First-principles data

indium(III) phosphide (InP), +1.5% biaxial strain in the (001) plane | Vashishta (force field) | strain energy per atom 3.276 meV per atom | ⟨σ_∥⟩ (tension positive) 1.365 GPa
CaF2-type cobalt disilicide, -3% uniaxial strain along [001] | GFN1-xTB (tight binding) | strain energy per atom 4.199 meV per atom | longitudinal stress in uniaxial tension (+) or compression (−) -3.464 GPa
cubic rubidium telluride, -3% uniaxial strain along [001] | DFT-PBE | strain energy per atom 2.610 meV per atom | longitudinal stress in uniaxial tension (+) or compression (−) -0.525 GPa
w-BN (space group P63mc), -3.6% biaxial strain in the (10-10) plane, other dimensions held | DFT-r2SCAN | strain energy per atom 57.20 meV per atom | ⟨σ_∥⟩ (tension positive) -45.70 GPa